## LaZn (space group Imma)
LAK results
N(E) within ~0.2 eV of E_F: 0.812 states/eV per atom
Fermi velocity averaged over the Fermi surface: 3.990 10⁵ m/s

## cubic YAlF6 (space group #225), -3% (001) biaxial strain
LDA results
strain energy E_s: 27.15 meV atom⁻¹
mean in-plane stress σ_∥ (positive = tensile): -10.39 GPa